Computed values

Q: What does r2SCAN give for Sr3Fe2B4C4AsP (#54)?
A: The largest local moment is 2.82 μB, the Js is 0.00 T, the magnitude of the spin polarisation P at the Fermi energy is 0.00 % and the energetic preference for ferromagnetism over the lowest-lying alternative ordering is -234 meV per magnetic atom.

Task: estimate the r2SCAN result for Fe2AgGe (#147) (remark: the magnetic order is undecided).
Answer: largest local moment 2.67 μB, Js 0.99 T, magnitude of the spin polarisation P at the Fermi energy 6 % and energetic preference for ferromagnetism over the lowest-lying alternative ordering 2 meV per magnetic atom

Q: What does r2SCAN give for Nb2FeB2 (#127)?
A: The largest local moment is 2.34 μB, the Js is 0.00 T, the magnitude of the spin polarisation P at the Fermi energy is 0.00 % and the energetic preference for ferromagnetism over the lowest-lying alternative ordering is -50 meV per magnetic atom.

Q: What does r2SCAN+rVV10 give for Bi2WTe5 (#166) (remark: the magnetic order is undecided)?
A: The largest local moment is 1.88 μB, the Js is 0.10 T, the magnitude of the spin polarisation P at the Fermi energy is 65 % and the energetic preference for ferromagnetism over the lowest-lying alternative ordering is 0.0 meV per magnetic atom.

Task: estimate the r2SCAN result for Fe6CoRh4Ga (#10).
Answer: largest local moment 3.31 μB, Js 1.77 T, magnitude of the spin polarisation P at the Fermi energy 1 % and energetic preference for ferromagnetism over the lowest-lying alternative ordering 103.7 meV per magnetic atom

Q: What does r2SCAN+U give for Cu2FeRh3O7 (R3m)?
A: The largest local moment is 3.67 μB and the energetic preference for ferromagnetism over the lowest-lying alternative ordering is -309 meV per magnetic atom.

Task: estimate the r2SCAN result for MnInAl2 (#129).
Answer: largest local moment 3.03 μB, Js 0.04 T, magnitude of the spin polarisation P at the Fermi energy 2 % and energetic preference for ferromagnetism over the lowest-lying alternative ordering -37 meV per magnetic atom

Task: estimate the r2SCAN result for KLaNiN2 (#62).
Answer: largest local moment 1.06 μB, Js 0.00 T and energetic preference for ferromagnetism over the lowest-lying alternative ordering -39 meV per magnetic atom

Task: estimate the r2SCAN+rVV10 result for NiTi2Te5 (#12) (remark: the magnetic order is undecided).
Answer: largest local moment 0.46 μB, Js 0.01 T, magnitude of the spin polarisation P at the Fermi energy 9 % and energetic preference for ferromagnetism over the lowest-lying alternative ordering -3 meV per magnetic atom

Q: What does r2SCAN give for VCoRuSi (#129)?
A: The largest local moment is 1.36 μB, the Js is 0.48 T, the magnitude of the spin polarisation P at the Fermi energy is 96 % and the energetic preference for ferromagnetism over the lowest-lying alternative ordering is 23 meV per magnetic atom.

Q: What does r2SCAN+rVV10 give for CuWF8 (P21)?
A: The largest local moment is 0.72 μB, the Js is 0.00 T and the energetic preference for ferromagnetism over the lowest-lying alternative ordering is -42 meV per magnetic atom.

Task: estimate the r2SCAN result for CrCoIrPdPtZn3 (P-4m2).
Answer: largest local moment 2.70 μB, Js 0.00 T, magnitude of the spin polarisation P at the Fermi energy 0.00 % and energetic preference for ferromagnetism over the lowest-lying alternative ordering -87 meV per magnetic atom

Q: What does r2SCAN+rVV10 give for TaAu3 (Pm-3m)?
A: The largest local moment is 1.05 μB, the Js is 0.00 T, the magnitude of the spin polarisation P at the Fermi energy is 0.00 % and the energetic preference for ferromagnetism over the lowest-lying alternative ordering is -30.9 meV per magnetic atom.

Q: What does r2SCAN give for TiMn2 (#63)?
A: The largest local moment is 2.81 μB, the Js is 0.51 T and the magnitude of the spin polarisation P at the Fermi energy is 10 %.

Task: estimate the r2SCAN+rVV10 result for Ga3CrTe6 (#11) (remark: the magnetic order is undecided).
Answer: largest local moment 3.27 μB, Js 0.13 T, magnitude of the spin polarisation P at the Fermi energy 57 % and energetic preference for ferromagnetism over the lowest-lying alternative ordering 0.0 meV per magnetic atom

Q: What does r2SCAN give for Au2RuO6 (#12)?
A: The largest local moment is 0.84 μB, the Js is 0.00 T, the magnitude of the spin polarisation P at the Fermi energy is 0.00 % and the energetic preference for ferromagnetism over the lowest-lying alternative ordering is -14.9 meV per magnetic atom.